1. orthorhombic PbSnNi₆ in Cmmm: DFT-PBEsol volume 13 Å3/atom
2. orthorhombic GeSnS₂ in Amm2: rVV10 volume 23 Å3/atom
3. monoclinic Mg₂Ca₂PAsI₂ in P2/m: hybrid DFT (HSE06) volume 28 Å3/atom
4. cubic perovskite MgCsCl₃: TASK (remark: doubtful) directionally averaged hole effective mass (harmonic mean) 1.469 m₀
5. rhombohedral Ga₃BP₄ in R3m, pressurized to 20 GPa: DFT (LDA) theoretical band gap 0.3 eV
6. orthorhombic SO₂ in P2₁2₁2₁: PET-MAD-S 1.6+D3(BJ) (machine-learned potential) lowest Γ-point phonon frequency excluding acoustic modes (imaginary reported as negative) 47.60 cm⁻¹
7. rhombohedral PbCuF₆ in R-3: DFT (r2SCAN) (remark: without LO-TO splitting) highest Γ-point phonon frequency 475 cm⁻¹
8. tetragonal Cd₄S₂SeTe in P4mm: v2-sregTM average DOS within approximately ±0.2 eV of the Fermi level 0.094 states/eV per atom
9. L12 Rh₃Ta, shear strain of +4.5% between the [110] and [001] directions: DFT-PBEsol (remark: without LO-TO splitting) highest Γ-point phonon frequency 253 cm⁻¹
10. cubic Sc₂MgO₄ in Fd-3m: revM06 theoretical band gap 7.8 eV
11. CaCdBr2 in R-3m: hybrid DFT (HSE06) volume 46 Å3/atom
12. hexagonal SnCoO₂ in P6₃/mmc: DFT (r2SCAN) (remark: without LO-TO splitting) highest Γ-point phonon frequency 581 cm⁻¹